We ran binary-encounter-Bethe (BEB) theory on G0W0 levels//ωB97X-D3(BJ) on gaseous Ni(PH3) (name: (phosphine)nickel) (remark: not checked against measurements) and found that its total cross section for ionization by electron impact at 50 eV is 11.0 Å², its total cross section for ionization by electron impact at 70 eV is 11.5 Å², its total cross section for ionization by electron impact at 100 eV is 11.5 Å², its total cross section for ionization by electron impact at 200 eV is 9.89 Å², its total cross section for ionization by electron impact at 500 eV is 6.50 Å² and its total cross section for ionization by electron impact at 1000 eV is 4.17 Å².
When the reactant-side complex (gas-phase protolysis, Hf(NH<sub>2</sub>)<sub>2</sub>Cl<sub>2</sub> + NH<sub>3</sub> → Hf(NH<sub>2</sub>)<sub>3</sub>Cl + HCl) (spin-zero state) is calculated with ωB97X-D3(BJ), the d(H–Cl) for the bond formed by the reaction is 3.14 Å and the H-Cl Mayer bond order (bond formed by the reaction) is 0.00.
We ran r2SCAN on C<sub>Si</sub>-Ge<sub>Si</sub> in alpha-quartz O<sub>2</sub>Si (net magnetization 1 μB (q = -1), 0 μB (q = -2)) (remark: one charge is never the lowest (negative U); the same atoms are lower as another defect; such energies were too low in their lab check) and found that its vertical photoionization energy for electron emission from charge state -2 is 2.95 eV and its photon energy of vertical emission on hole capture at charge -2, if radiative is 3.66 eV.
When F<sub>O</sub>-Mg<sub>Hf</sub> in ferroelectric orthorhombic HfO<sub>2</sub> (charge 0, spin 1/2, on the O site with 3 Hf at a mean 2.10 Å, about C1 symmetry, nucleus: O with 2 Hf at 2.00 to 2.09 Å and 1 Mg at 2.16 Å, 2.62 Å from the atom with the most spin) is calculated with r2SCAN on HSE06 geometries (remark: this charge is never the stable one; the electron may be partly the host's own; in a test radical the isotropic part was over 25% off the all-electron value), the isotropic hyperfine parameter a for ¹⁷O is -14.4 MHz and the anisotropic ¹⁷O hyperfine coupling constant b (A∥ = a + 2b) is -13.0 MHz.
We ran RPBE//rev-vdW-DF2 on the reaction RhCp(CO)2* → Rh(cyclo[CCHCHCHCH])(CO)2* + H* on Rh(111) precovered with 5.7 CO per nm² (slab cell with a surface area of 1.57 nm²) (remark: a ligand is bound by another atom than usual; an adsorbate's ring lies on the surface, and has nearly left its metal; the barrier may be too high, as the path starts above the reactants' lowest state) and found that its reverse barrier referenced to the products adsorbed separately is 1.15 eV.
When F on C's site next to Ga on Si's site in 4H-SiC (P63mc) (4H polytype, charge 0, on the Si site with 4 C at 1.89 to 1.90 Å and the C site with 4 Si at 1.89 Å, atom: F with 1 Si at 1.66 Å and 1 Ga at 2.07 Å, part of the defect) is calculated with PBEsol ΔSCF on r2SCAN geometries (remark: such values missed their lab check, which had only other elements), the F 1s BE shift referenced to the fluorine-on-carbon defect with charge +1 is -1.06 eV.
When La on Hf's site next to Si on Hf's site in HfZrO4 (Pc) (polar orthorhombic phase, Hf and Zr in alternate (001) planes, charge 0, spin 1/2, about C1 symmetry, nucleus: Zr with 7 O at 2.05 to 2.26 Å, 2.26 Å from the atom with the most spin) is calculated with DD-PBE0 on HSE06 geometries (remark: a lower, rearranged state exists; the isotropic part is numerically unsure by about 3 MHz; the isotropic part lacks core polarization), the isotropic component of the ⁹¹Zr hyperfine tensor is 9.99 MHz.
We ran transition-state theory with Eckart tunneling on r2SCAN-D4//ωB97X-D3(BJ) on the gas-phase protolysis Ga(CH3)2Cl + HCl → Ga(CH3)Cl2 + CH4 (remark: the same calculation in ωB97M-V missed its lab check on rates) and found that its log10 k<sub>HPL</sub> at 100 °C (k in cm³/molecule/s) is -15.8, its log10 k<sub>HPL</sub> at 200 °C (k in cm³/molecule/s) is -15.2, its log10 k<sub>HPL</sub> at 300 °C (k in cm³/molecule/s) is -14.8 and its log10 k<sub>HPL</sub> at 400 °C (k in cm³/molecule/s) is -14.5.
When gaseous PMe2(OtBu) (name: (tert-butoxy)dimethylphosphine) is calculated with CCSD(T)//ωB97X-D3(BJ) (remark: not checked against measurements), the first vertical ionization energy is 8.36 eV and the adiabatic ionization energy is 7.55 eV.
We ran r2SCAN on HSE06 geometries on Cd<sub>In</sub>-Cd<sub>In</sub> in ZB InP (charge -1, spin 1/2, about C2v symmetry, nucleus: Cd with 4 P at 2.54 to 2.60 Å, part of the defect, 2.6 Å from the atom with the most spin, mean of 2 alike) (remark: probably depends on the cell's size) and found that its N↑ − N↓ in the atom's Voronoi cell is 0.024 electrons.
When Ag<sub>Ga</sub> in β-Ga<sub>2</sub>O<sub>3</sub> (charge +1, spin 1/2, on the Ga site with 6 O at a mean 2.00 Å, about C1 symmetry, nucleus: Ga with 4 O at 1.83 to 1.85 Å, 1.85 Å from the atom with the most spin) is calculated with PBEsol on HSE06 geometries, the ⁶⁹Ga quadrupole coupling constant is 12.7 MHz and the N↑ − N↓ in the atom's Voronoi cell is 0.003 electrons.
When an O atom (bonded to 4 Ga; 3.81 Å from the defect) at an O vacancy holding one H (charge +1; as H on metal; the missing O was bonded to 3 Ga; nearest metals Ga at 1.9 Å, Ga at 2.0 Å, Ga at 2.1 Å, Ga at 3.0 Å and Ga at 3.5 Å) in a-Ga-Zn-O (cation ratio Ga:Zn = 5:1) is calculated with HSE06 on r2SCAN geometries (remark: such values missed their lab check; a learned potential made the glass), the ¹⁷O C_Q is 1.85 MHz.